Calculated properties

| Compound | Space group | Case | Method | Average lattice thermal conductivity at 300 K from the Boltzmann transport equation with a machine-learned potential [W m⁻¹ K⁻¹] | κ_ph at 300 K along the most thermally conductive direction, from the BTE using a machine learning potential (MLP) [W m⁻¹ K⁻¹] | Boltzmann-transport lattice thermal conductivity κ_l along the poorest-conducting direction at 300 K from a machine-learned force field [W m⁻¹ K⁻¹] | Lattice thermal conductivity anisotropy ratio κ_max/κ_min at 300 K (BTE, machine-learned potential) | Mean phonon thermal conductivity κ_ph at 300 K for isotopically pure material (Boltzmann transport, machine-learned force field) [W m⁻¹ K⁻¹] | Average fractional linewidth Γ/ω at T = 300 K from the phonon BTE with an ML potential [%] |
|---|---|---|---|---|---|---|---|---|---|
| O2 Te1 Y2 | I4/mmm | temperature: 300, grain: 20 | Boltzmann equation in PET-MAD, on a structure that the potential relaxed and DFT didn't | 11.07 | 14.03 | 5.13 | 2.73 | 11.27 | 1.33 |
| Ca1 Hf1 Pt2 Sb2 | P-4m2 | temperature: 300 | Boltzmann equation in PET-MAD, on a structure that the potential relaxed and DFT didn't | 3.41 | 3.55 | 3.14 | 1.13 | 3.46 | 1.08 |
| C2 Mo1 Zr1 | P63/mmc | temperature: 300 | Boltzmann equation in PET-MAD, on a structure that the potential relaxed and DFT didn't | 19.45 | 21.20 | 15.96 | 1.33 | 24.01 | 1.00 |
| O6 Pd2 Sn1 | P-31m | temperature: 300 | Boltzmann equation in PET-MAD, on a structure that the potential relaxed and DFT didn't | 22.29 | 23.54 | 19.77 | 1.19 | 23.02 | 0.77 |